Simulation summary

Within HSE, Mg3HfTi2Zr3Pd3 (Cmm2) is found to have a volume of 19 Å³ per atom.
Within r2SCAN+D3(BJ), Ba2ScO3F (P4/nmm) is found to have a formation enthalpy of -3.6 eV per atom.
MgAg2GeS4 (I-4) was studied in GGA-PBEsol, where its formation enthalpy equals -0.6 eV per atom.
Within r2SCAN+D3(BJ), Na2YScSe2S2 (P2/m) (remark: doubtful) is found to have an average electron effective mass of 0.65 m0.
Within mBJ, SrN6 (Fddd) is found to have a calculated smallest valence-to-conduction band gap at the same k-point of 4.925 eV.
PbZnSSe (P6_3mc) was studied in WC, where its calculated smallest valence-to-conduction band gap at the same k-point equals 1.171 eV.
Within GGA-PBEsol, LiHfPtIn (F-43m) is found to have a second-order elastic constant C44 of 106.1 GPa, a Poisson's ratio (Voigt–Reuss–Hill average) of 0.278, a polycrystalline longitudinal elastic wave velocity vl of 4.379 km/s, a transverse sound velocity vt of the polycrystalline aggregate of 2.428 km/s and a θD^el of 315.8 K.
Within optB88-vdW, Ca3STe2 (P-3m1) is found to have a volume of 29 Å³ per atom.
Within r²SCAN, Ta3NbAs4 (C2) is found to have a transverse sound velocity vt of the polycrystalline aggregate of 3.019 km/s and a θD^el of 385.6 K.
Within mTASK, Sn2PtS3Se3 (P3m1) is found to have a calculated smallest valence-to-conduction band gap at the same k-point of 1.952 eV.
InGaBi2 (I-42d) was studied in PET-OMat-S (machine-learned potential), where its volume equals 37 Å³ per atom.
Within AM05, Ta2GaC MAX phase is found to have a volume of 14 Å³ per atom.
Within B3PW91, SrAsH (R3m) is found to have a calculated smallest valence-to-conduction band gap at the same k-point of 2.771 eV.
Within r²SCAN, Cd2Sn2SeTe3 (R3m) is found to have a lowest optical phonon frequency at Γ (imaginary shown as negative) of 24.96 1/cm.
Within PET-OMAD-S (machine-learned potential), Hg3ZnSeTe3 (R3m) is found to have a lowest optical phonon frequency at Γ (imaginary shown as negative) of 15.12 1/cm.
Within r2SCAN50, InGa5As3Sb3 (P3m1) ((0001) in-plane biaxial strain of +2.4%) is found to have a calculated band gap Eg of 2.2 eV.
Within r²SCAN, HgZn4S5 (I-4) is found to have a cell parameter a of 8.670 Å, a cell parameter along the c axis of 5.501 Å, a theoretical density of 4.999 g/cc, a nearest-neighbor distance averaged over all atoms of 2.357 Å, a shortest Zn nearest-neighbour distance of 2.334 Å and a longest Zn–X distance (X = first-shell neighbor) of 2.346 Å.
Zn4S3Te (P-4m2) was studied in GGA-PBEsol, where its volume equals 21 Å³ per atom.
Within HSE, K4Na2Li2TeSe3 (Fmm2) (remark: doubtful: it includes the strain energy of another functional's geometry) is found to have an energy relative to the composition-weighted average of K2NaLiTe2 and K2NaLiSe2 in their P-4m2 forms of 9.036 meV per atom.
CdHg2Te3 (Cmc2_1) was studied in PET-MAD-S 1.6+D3(BJ) (machine-learned potential), where its formation enthalpy equals -0.3 eV per atom.
Hg4BeS4Te (Imm2) was studied in HSE, where its volume equals 25 Å³ per atom.
Au3Cu (Pm-3m) (sheared by +2.4% between the [110] and [001] axes) was studied in WC (remark: doubtful: the k-mesh, or the interpolation on it, may be too coarse), where its density of states within about 0.2 eV of the Fermi energy equals 0.313 states/eV per atom and its average Fermi velocity equals 8.506 10⁵ m/s.
Cd5Hg3S8 (P3m1) (-3% biaxial strain in the (0001) plane) was studied in r²SCAN, where its volume equals 25 Å³ per atom.
Mg3NBi (Pm-3m) (at 20 GPa) was studied in r²SCAN, where its volume equals 14 Å³ per atom.
SrCu5 (F-43m) (cell parameters taken from SrAu5) was studied in r2SCAN+SOC, where its density of states within about 0.2 eV of the Fermi energy equals 0.472 states/eV per atom.
Within r²SCAN, KClF6 (R-3) (+1.5% uniaxial strain along [11-20]) is found to have a cell parameter along the c axis of 7.094 Å, a theoretical density of 2.761 g/cc, a nearest-neighbor distance averaged over all atoms of 1.928 Å, a shortest F nearest-neighbour distance of 1.795 Å, a longest F–X distance (X = first-shell neighbor) of 1.797 Å and a mean transverse normal strain of -0.310 %.
Mg9InSn2 (P4/mmm) was studied in SevenNet-0 (machine-learned potential), where its bulk modulus K equals 39 GPa.
Within GGA-PBEsol, Ti6Al2N (Fm-3m) is found to have a formation enthalpy of -0.7 eV per atom.
Within r²SCAN, Sc2InN3 (P21/m) is found to have a formation enthalpy of -1.4 eV per atom.
Y3Sc2GaN6 (P3m1) (on the lattice of Y3Sc2InN6) was studied in GGA-PBEsol, where its nearest-neighbor distance averaged over all atoms equals 2.330 Å and its mean Ga-site bond distance (CN = 6) equals 2.261 Å.
Within SevenNet-l3i5+D3(BJ) (machine-learned potential), chalcopyrite MgSiAs2 ((001) in-plane biaxial strain of +1.5%) is found to have a volume of 23 Å³ per atom.
CuTl3P2Te2 (P-4m2) was studied in HISS, where its calculated band gap Eg equals 0.0 eV.